First-principles data

According to HSE06, Hf₅Si₃ (P6₃/mcm) has an average DOS within approximately ±0.4 eV of the Fermi level of 0.355 states/eV per atom.

At the LDA level, a Mg_Zn center (site 1 of 3) in Cd₅Zn₃Se₆Te₂ (R3m) (on 1 of 9 sublattice sites) (remark: doubtful: it includes the strain energy of another functional's geometry) shows a ΔE_sub of -1.5 eV.

According to HSE06, the (112̄0) CdAlSbSe surface (R3m) (10.8 Å slab) has a calculated minimum direct band gap of 1.882 eV.

At the r²SCAN+D3(BJ)+SOC level, a Hᵢ× center in ordered InAs₀.₂₅Sb₀.₇₅ (Pmm2) (vs. pure elements, 32 atoms/cell) (remark: doubtful: it includes the strain energy of another functional's geometry) shows a defect formation enthalpy ΔH_f of 1.5 eV.